First-principles data

* MoCoGe4 (space group No. 26), neutral interstitial Mo, 24-atom simulation cell, with respect to the elemental phases: r2SCAN+rVV10 ΔE_f 3.30 eV
* wolframite InTaO4, Nb substitutional on Ta, site fraction 1/4: PBEsol+DMFT largest long-lived d-shell local moment in the paramagnetic state 0.000 μ_B, largest instantaneous d-electron local moment 1.353 μ_B
* Hf6Si2P (space group P-62m): hybrid DFT (HSE06) (remark: doubtful: it includes the strain energy of another functional's geometry) formation energy -0.87 eV per atom
* In5GaSb6 (space group No. 5): PBEsol+D3(BJ) (remark: doubtful: it includes the strain energy of another functional's geometry) formation energy -0.01 eV per atom
* Co2PtNi3 (space group No. 12), neutral vacancy on the Pt sublattice, 36-atom host supercell: DFT-PBEsol DOS within ~0.4 eV of E_F 1.245 states/eV per atom, spin polarisation in the vicinity of the Fermi level -63.35 %, cell spin magnetic moment 34.41 μ_B, maximum atom-resolved spin moment 1.832 μ_B
* (11-20)-oriented BaMgBiH surface (space group No. 156), 4.8 Å thick film: DFT-PBEsol ionization potential (IP) 3.59 eV
* MgPtPd2 (space group P4/mmm), Ni substituting for Pd, 1 in 16: DFT-PBEsol DOS within ~0.4 eV of E_F 0.847 states/eV per atom, spin polarisation in the vicinity of the Fermi level -4.39 %, cell spin magnetic moment 1.491 μ_B, maximum atom-resolved spin moment 0.534 μ_B
* HfTiSe3Te (space group No. 11), neutral Te antisite on the Hf site, 24-atom simulation cell, with respect to the elemental phases: PET-OMat-S (machine-learned potential) (remark: doubtful: it includes the strain energy of another functional's geometry) ΔE_f 4.21 eV
* (100)-oriented CeIr2Sn2 surface (space group No. 129), 4.4 Å thick film: HISS (remark: doubtful) E_vac − E_F 3.77 eV
* AlIn3O6 (space group Cm): DFT-PBEsol formation energy -1.90 eV per atom
* SrCa8Mg4 (space group No. 139): DFT (r2SCAN) DOS within ~0.4 eV of E_F 0.934 states/eV per atom
* (110)-oriented CoNiAs surface (space group No. 216), 3.8 Å thick film: r2SCAN+rVV10 DOS within ~0.2 eV of E_F 0.779 states/eV per atom
* (11-20)-oriented UCuGe surface (space group No. 187), 10.2 Å thick film: DFT (LDA) magnetic moment per atom 0.79 μB per atom
* TiAuCuIn (space group No. 216): DFT-PBEsol bulk modulus B 141 GPa
* TiSi4C5 (space group No. 44), Ge substitutional on C (next to 4 Si), site fraction 1/25: GW (G0W0@r2SCAN) theoretical largest eigenvalue gap in the neighborhood of the Fermi level 1.374 eV, theoretical E_LUMO − E_HOMO 1.374 eV
* Pb2CdSe2Te (space group P-3m1): hybrid DFT (HSE06) mean atomic volume 28.7 Å3/atom
* Cs2SrZn2Se4 (space group C2/m): DFT-PBEsol minimum optical phonon frequency ω_min at the Γ point (imaginary modes negative) 45.30 cm^-1
* MgSc5Cu3Ni3 (space group Imm2): r2SCAN+rVV10 (remark: doubtful: it includes the strain energy of another functional's geometry) formation energy referenced to the Immm phases of MgSc5Cu6 and MgSc5Ni6 1.206 meV atom⁻¹
* Ti2WCo (space group No. 65): hybrid DFT (HSE06) mean atomic volume 14.9 Å3/atom
* (100)-oriented H2V2O5 surface (space group No. 12), 17.9 Å thick film: hybrid DFT (HSE06) DOS within ~0.2 eV of E_F 0.106 states/eV per atom, spin polarisation in the vicinity of the Fermi level 100 %, maximum atom-resolved spin moment 0.917 μ_B
* (010)-oriented RuRhPtAl3 surface (space group No. 38), 6.2 Å thick film: PET-OMAD-S (machine-learned potential) E_surf 2.05 J m⁻²
* B8As3P5 (space group No. 8): DFT (r2SCAN) average electron effective mass 0.30 mₑ
* (100)-oriented YbMn2Ge2 surface (space group No. 139), 3.9 Å thick film: DFT-PBEsol theoretical band gap 0.00 eV
* CdInPS (space group No. 160): DFT (r2SCAN) theoretical largest eigenvalue gap in the neighborhood of the Fermi level 1.143 eV, theoretical E_LUMO − E_HOMO 1.143 eV